Compound; Symmetry; Method; Remark; Relaxation-time-normalized electrical conductivity of the undoped crystal parallel to the a axis at 600 K [×10¹⁸ per Ω m s]; Relaxation-time-normalized electrical conductivity of the undoped crystal parallel to the a axis at 900 K [×10¹⁸ per Ω m s]
MoW2S6; P3m1, no. 156; r2SCAN + SOC; The undoped crystal's own electrons and holes change the coefficient by 10 μV/K or more up to 10¹⁸ per cm³ at 900 K, and the second set's often at heavier doping and lower temperature too. Those values hang on the gap, and on giving electrons and holes the same relaxation time. r2SCAN usually makes a gap too narrow. HSE06 gives these bands a gap of 1.35 eV; 0.00049; 0.021